W diffusion along the coincidence interface of Ru(0001) with N-terminated wurtzite AlN(000-1), 4:3 supercell match, relative rotation 30°, with the strain (0.5% and 0.5%) applied to AlN by GGA-PBEsol (remark: the same calculation in r2SCAN missed its lab check; an idealized interface) → energy of W in the substitutional position above its ground-state configuration there 0.00 eV, relative stability of the W_Ru–V_Ru pair (energy above the most stable W state there) 1.12 eV